ZrTiMo2Ge2 (Pmn21); mBEEF; density of states within about 0.4 eV of the Fermi energy: 0.489 states/eV per atom
Mg4Cu5Zn (P4/mmm), neutral Mg-on-Zn antisite, 40-atom cell; PBEsol; density of states within about 0.4 eV of the Fermi energy: 0.286 states/eV per atom
L12 TaRh3 (Pm-3m, #221), palladium dopant on a rhodium site, 1 out of 24; r2SCAN; density of states within about 0.4 eV of the Fermi energy: 0.567 states/eV per atom
tetragonal ordered Ge0.25Si0.75 (P-4m2, #115), cobalt dopant on a silicon site (site 3 of 4), 1 out of 24; r2SCAN; total magnetic moment per cell: 1 μB; largest local magnetic moment (spin contribution): 0.991 μB
cubic Ag4BiSb (F-43m, #216), tin dopant on a bismuth site, 1 out of 4; optB88-vdW (remark: doubtful); density of states within about 0.4 eV of the Fermi energy: 0.382 states/eV per atom
orthorhombic Y7Pt2Se2 (Imm2, #44), neutral platinum vacancy, 33-site supercell; PBEsol; density of states within about 0.4 eV of the Fermi energy: 0.911 states/eV per atom
tetragonal SrCa2Au (P4mm, #99), (110) slab, film 10.6 angstroms in thickness; vdW-DF3-opt2 (remark: doubtful: it includes the strain energy of another functional's geometry); surface energy: 0.57 J/m^2
wurtzite aluminum phosphide, (11-20) slab, film 3.9 angstroms in thickness; revTPSS; EA: 3.68 eV
monoclinic ordered AlAs0.375Sb0.625 (Pm, #6); optB86b-vdW; theoretical maximum bandgap in the neighbourhood of the Fermi energy: 0.816 eV; theoretical E_gap (HOMO-LUMO): 0.816 eV
Fe12Al3Ga (Imm2); PBEsol; density of states within about 0.4 eV of the Fermi energy: 0.878 states/eV per atom; spin polarization near EF: -10.62 %; largest local magnetic moment (spin contribution): 2.150 μB; enthalpy of mixing ΔH_mix from the P63/mmc end members Fe3Ga and Fe3Al: 1.044 meV/atom
orthorhombic SrCa2Te3 (Immm, #71); r2SCAN+D3(BJ)-ATM; formation energy from the elements: -1.97 eV per atom
B2 ScAu, (110) slab, film 19.0 angstroms in thickness; r2SCAN+SOC; work function φ: 3.69 eV